Computed values

We ran transition-state theory on RPBE with r2SCAN+rVV10's prefactor on Ga_1 on W(100) (remark: the same calculation in r2SCAN+rVV10 missed its lab check on barriers) and found that its hop frequency per pathway in the second easiest direction at 25 °C is 2.6e-10 s⁻¹, its hop frequency per pathway in the second easiest direction at 100 °C is 7.8e-06 s⁻¹, its hop frequency per pathway in the second easiest direction at 250 °C is 1.0 s⁻¹ and its hop frequency per pathway in the second easiest direction at 400 °C is 680 s⁻¹.